α-cristobalite SiO2(101) with 4.9 single silanols per nm², Ru atom (in C7H11Ru; bonded to 5 C, and to 2 O of the surface) of the adsorbed product of the step O-H* + Ru(EtCp)(dmpd) → O-Ru(dmpd)* + EtCpH (dmpd = 2,4-dimethylpentadienyl), coverage 0.61 per nm²; HSE06 ΔSCF on r2SCAN+rVV10 geometries (remark: its lab check passed, but had no case like this; its calibration, in a metal, may not carry over; the product may have lower forms; less sure for a transition metal in a compound); Ru 3d5/2 core-electron binding energy (CEBE) from the adsorbate-free substrate's vacuum level on a scale anchored to one measured line: 286.62 eV